Calculated properties

LAK on r2SCAN geometries run on amorphous InGaZnO4, In atom (bonded to 4 O and 1 H; to 4 O without the defect; 1.81 Å from the defect) at an O vacancy holding one H (charge -1; as H on metal; the missing O was bonded to 3 In and 1 Ga; nearest metals In at 1.6 Å, In at 1.8 Å, In at 2.2 Å, Zn at 3.5 Å and Ga at 3.6 Å) (remark: such values missed their lab check, which had only other elements; a learned potential made the glass; metals trap two of the electrons, and in HSE06 such forms are almost never as stable as charge +1) finished: ¹¹⁵In quadrupolar coupling constant C_Q = -188 MHz